a-InGaZnO4 at a low density of 4.75 g/cm³, O atom (bonded to 2 In and 1 Zn; to 2 In and 2 Zn without the defect; 2.69 Å from the defect) at interstitial H (charge +1; as a hydroxyl; nearest metals Zn at 2.5 Å, Ga at 2.6 Å, Zn at 2.6 Å, In at 2.6 Å and In at 2.8 Å)
functional: DFT-r2SCAN
remark: such values missed their lab check; a learned potential made the glass
¹⁷O quadrupole coupling C_Q (eQV_zz/h): 4.75 MHz
asymmetry parameter of the nuclear quadrupole interaction: 0.62